{"formula": "InSiS₃", "sg": "P3̄1m", "xc": "r2SCAN", "r2SCAN gap without the coupling [eV]": 1.65}
{"formula": "NpBaRb₂Se₄", "sg": "P2/m", "xc": "r2SCAN+rVV10", "magnetisation [T]": 0.13}